Simulation summary

PBE predicts that kagome LuMn$_{6}$Sn$_{6}$ (FM state) has a total magnetic moment per atom of 0.99 μB per atom.